At the PET-OMat-S (machine-learned potential) level, trigonal In<sub>4</sub>NAsBi<sub>2</sub> (P3m1) shows a C<sub>11</sub> of 35.75 GPa, a C<sub>12</sub> of 36.06 GPa, a C<sub>13</sub> of 30.45 GPa, a C<sub>33</sub> of 72.15 GPa and a C<sub>44</sub> of 8.79 GPa. At the r²SCAN level, tetragonal Ti<sub>3</sub>Pt<sub>4</sub> (I4/mmm) shows a density ρ of 13.73 g/cm3, a mean NN distance of 2.634 Å, a cell parameter a of 3.350 Å and a Pt-site bond distance averaged over the first neighbor shell of 2.874 Å. According to GGA-PBEsol, monoclinic La<sub>3</sub>Cu<sub>2</sub>Zn<sub>4</sub> (C2/m) has an enthalpy of formation of -0.27 eV atom⁻¹. According to HISS, monoclinic Ba<sub>3</sub>Al<sub>2</sub>In<sub>4</sub> (C2/m) (at 1.5 GPa) has a density of states within about 0.2 eV of the Fermi energy of 0.357 states/eV per atom. At the HSE level, tetragonal RbCuGe<sub>2</sub> (P4<sub>2</sub>/mmc) shows a cell parameter a of 6.648 Å and a Ge-site bond distance averaged over the first neighbor shell of 2.144 Å. According to GGA-PBEsol, orthorhombic YInPb<sub>2</sub>O<sub>7</sub> (Imma) has a G<sub>VRH</sub> of 59.03 GPa, an E<sub>VRH</sub> of 156.5 GPa, a VRH Poisson's ratio of 0.325, a speed of sound (longitudinal, polycrystalline) of 5.277 km s⁻¹ and a transverse acoustic velocity v<sub>T</sub> in polycrystalline form of 2.685 km s⁻¹. At the GGA-PBEsol level, trigonal Nb<sub>3</sub>Si<sub>5</sub>C<sub>8</sub> (P3m1) (at 2 GPa) shows a volume of 11.6 Å³ per atom. According to r²SCAN, trigonal In<sub>2</sub>Al<sub>2</sub>SbAs<sub>3</sub> (P3m1) has a calculated min. direct gap of 0.555 eV. At the GGA-PBEsol level, orthorhombic lanthanum scandate (LaScO<sub>3</sub>) (Imma) shows a Debye temperature (elastic) of 517.4 K. At the PET-OMat-S (machine-learned potential) level, La₂MnAlSe₆ (No. 225) shows an enthalpy of formation of -1.06 eV atom⁻¹. At the TM level, orthorhombic Ca<sub>2</sub>CdO<sub>3</sub> (Immm) shows an enthalpy of formation of -2.44 eV atom⁻¹. At the BEEF-vdW level, MgSc3C (Cmmm) (on the lattice of MgSc3O) shows a calculated bandgap energy of 0.00 eV.